DFT results

rhombohedral CdHgSeTe (R3m) (biaxial ε_∥ = +1%, (0001) plane) was studied in DFT-PBEsol, where its lowest q = 0 optical phonon frequency ν_opt (minus sign if imaginary) equals 20.48 1/cm. Within BEEF-vdW, trigonal SrMoF6 (P312) is found to have a lowest q = 0 optical phonon frequency ν_opt (minus sign if imaginary) of 55.77 1/cm. Within LAK, rhombohedral VW2N3 (R32) is found to have a cell volume per atom of 9.8 Å3/atom. hexagonal Fe3Ni3Sb2As (P-6) was studied in PBEsol+SOC (remark: not the ground state), where its net magnetic moment μ equals 0.81 μ_B/atom. Within DFT-PBEsol, trigonal ScTlSnBr6 (P312) is found to have a bulk modulus K of 16 GPa. tetragonal La4Pd3O8 (I4/mmm) was studied in DFT-PBEsol (remark: without LO-TO splitting), where its highest Γ-point phonon frequency equals 600 1/cm. Within DFT-PBEsol, hexagonal YOs (P6_3/mmc) is found to have a C13 of 77.12 GPa, a C33 of 360.1 GPa, a C44 of 35.22 GPa, an isotropically averaged Drude plasma energy of 5.463 eV, an ω_p (basal plane) of 2.619 eV and an unscreened plasma frequency along c of 8.707 eV. Within DFT-HSE06, hexagonal BaCaOS (P6_3mc) is found to have a lowest q = 0 optical phonon frequency ν_opt (minus sign if imaginary) of 48.58 1/cm.